{"compound": "ThSiSe", "space_group": "I4/mmm", "system": "+1.5% [110]/[001] shear strain", "method": "PBEsol", "D(E) averaged from about 0.2 eV below to about 0.2 eV above EF [states/eV per atom]": 0.168, "E(ε) − E(0) [meV atom⁻¹]": 0.968, "τ [GPa]": 0.907}
{"compound": "CdB2GeO6", "space_group": "R-3", "system": "keeping the MgB2GeO6 lattice", "method": "HSE06", "calculated minimum vertical band gap [eV]": 6.805}
{"compound": "Sc2GaC", "space_group": "P63/mmc", "method": "PBEsol", "V/N [Å³/atom]": 16.8}
{"compound": "CdGa2O4 (cadmium gallium oxide)", "space_group": "Imma", "method": "HISS", "electron effective mass m* [m₀]": 0.27}
{"compound": "ZrW2S5Se", "space_group": "Cm", "system": "6 GPa", "method": "rVV10", "calculated band-gap energy [eV]": 0.00}
{"compound": "NaGaSi", "space_group": "P6_3/mmc", "method": "SevenNet-l3i5 (machine-learned potential)", "wavenumber of the lowest-lying optical phonon at the Brillouin zone centre (negative if imaginary) [1/cm]": 33.98}
{"compound": "Ge8SiC", "space_group": "Imm2", "system": "-3.6% (001) biaxial strain, out-of-plane dimension fixed", "method": "GFN1-xTB (tight binding)", "D(E) averaged from about 0.2 eV below to about 0.2 eV above EF [states/eV per atom]": 0.086, "E(ε) − E(0) [meV atom⁻¹]": 37.13, "average in-plane stress (tensile positive) [GPa]": -8.183}
{"compound": "Rb2PdH6", "space_group": "Fm-3m", "system": "under uniaxial strain of +1.6% in the [110] direction", "method": "LDA", "calculated band-gap energy [eV]": 3.19}
{"compound": "ScZrAl", "space_group": "P4/nmm", "method": "PBEsol", "second-order elastic constant C33 [GPa]": 123.1, "second-order elastic constant C44 [GPa]": 67.29, "intraband plasma frequency ωp (isotropic average) [eV]": 2.974, "in-plane Drude plasma frequency [eV]": 3.416, "bare c-axis plasma frequency ωp,c [eV]": 1.786, "direction-averaged ρλ [10⁻¹⁶ Ω m²]": 19.37}
{"compound": "YScInN3", "space_group": "Imm2", "system": "biaxially strained by -1% in the (001) plane", "method": "r²SCAN", "a [Å]": 3.294, "lattice constant b [Å]": 4.680, "c [Å]": 9.950, "volumetric mass density [g/cc]": 6.294, "mean nearest-neighbor separation [Å]": 2.293, "smallest first-neighbour distance of yttrium [Å]": 2.343}
{"compound": "LiS8", "space_group": "P-1", "system": "6 GPa", "method": "SCAN+rVV10", "V/N [Å³/atom]": 17.8}
{"compound": "Hf2RhZn", "space_group": "P4/mmm", "method": "WC", "D(E) averaged from about 0.2 eV below to about 0.2 eV above EF [states/eV per atom]": 0.583, "mean carrier speed at the Fermi energy [10⁵ m/s]": 4.251}
{"compound": "Cs2MgICl3", "space_group": "Immm", "method": "PBEsol", "electron effective mass m* [m₀]": 0.38}
{"compound": "AgPt7Ge2", "space_group": "Cm", "method": "r²SCAN", "remark": "without LO-TO splitting", "top zone-centre optical mode [1/cm]": 254}
{"compound": "Mg2ZnO3", "space_group": "P4/nmm", "method": "r²SCAN", "a [Å]": 2.987, "c [Å]": 12.69, "volumetric mass density [g/cc]": 4.754, "mean nearest-neighbor separation [Å]": 2.097}
{"compound": "Ni3PdIn4", "space_group": "Im-3m", "method": "PET-OMAD-S (machine-learned potential)", "Hill shear modulus [GPa]": 36.92, "Young's modulus (Voigt–Reuss–Hill average) [GPa]": 101.0, "ω_max(Γ) of the simulation cell [1/cm]": 209.2, "ΔE_mix vs. Pm-3m PdIn and Pm-3m NiIn [meV atom⁻¹]": 20.61, "νH": 0.367, "longitudinal sound speed in the polycrystalline material [km s⁻¹]": 4.223}